Simulation summary

- Ru(0001) with one hcp-bound O atom per four top-layer Ru atoms (2×2 periodicity), surface Ru atom (bonded to 9 Ru, and to As of the adsorbate; 1.2 Å below the adsorbate-free surface's top heavy atom) beside intact adsorbed AsH3, adsorbed at an areal density of 0.99/nm²: PBEsol ΔSCF on r2SCAN+rVV10 geometries (remark: its lab check passed, but had no case like this; at best metastable, as a reacted form is lower) core-level Ru 3d5/2 binding energy (from the Fermi level, calibrated to one measured line) 279.66 eV, core-level Ru 3d5/2 binding-energy shift (relative to the substrate's own line) -0.33 eV